Calculated properties

VMn2Si (P4/mmm, No. 123), -1.5% biaxial strain parallel to (001) / WC / average DOS within approximately ±0.2 eV of the Fermi level 0.846 states/eV per atom / average band velocity magnitude at EF 2.416 10⁵ m/s / spin polarisation near the Fermi level -44.02 % / largest local spin magnetic moment μ_spin 0.477 μB / MCA energy (positive for easy-axis anisotropy) 0.013 meV per atom / Ku 0.187 MJ/m³
CoNiAgSb4 (C2/m, No. 12), +1% equibiaxial strain in (010), other strain components zero / DFT-LDA / average DOS within approximately ±0.4 eV of the Fermi level 0.591 states/eV per atom